First-principles data

formula & symmetry & case & experimental value & method & result \\
\hline
Y2H2ClI3 & P3m1 & neutral I-on-Cl antisite, 32-atom cell, from the pure elements & - & r2SCAN+D3(BJ)-ATM & ΔEf 1.02 eV \\
Cu₈P & I4/mmm, tetragonal & - & - & r2SCAN & cell length a 7.592 angstrom; c lattice constant 3.613 angstrom; mass density 8.601 g/cc; ⟨dNN⟩ 2.523 angstrom; shortest nearest-neighbor distance 2.517 angstrom \\
Cs₈K₂Cu₂O₄TeS & I4/mmm, tetragonal & - & - & HSE06 & E_form -1.05 eV per atom \\
cubic Sc2O3 & Ia-3 & Y substituting for Sc (site 2 of 2), 1 in 16 & undoped Sc2O3 (cubic, Ia-3): band gap 6.0 eV & GW (G0W0 from r2SCAN) & computed largest energy gap near the Fermi level 6.262 eV; computed energy gap between occupied and unoccupied states 6.262 eV \\